When Y incorporated on the Hf sublattice neighboring Sc incorporated on the Hf sublattice in o-hafnium oxide (Pca21, No. 29) is calculated with DFT-HSE06 (remark: the host may rearrange around Sc_Hf–Y_Hf(0)), the magnetic moment (q = 0) is 0 μ_B.
We ran r2SCAN+rVV10 on a sulvanite-type copper vanadium telluride(100) slab (P-43m, No. 215) (a half-occupied layer of Cu termination above 2 Te, from the bulk band edges) and found that its E_vac − E_VBM is 4.40 eV.
We ran PBE0 on Ti incorporated on the Al sublattice neighboring Ge incorporated on the Al sublattice in α-alumina (R-3c, No. 167) (remark: some electrons of Ge_Al–Ti_Al(-3) may be the host's own) and found that its (2-/3-) CTL above the VBM is 8.24 eV and its (3-/4-) CTL above the VBM is 8.27 eV.
When a random mixed crystal of Ga1.5Fe0.5O3 (R-3c, No. 167) is calculated with r2SCAN+U, the ΔH_f is -2.03 eV/atom.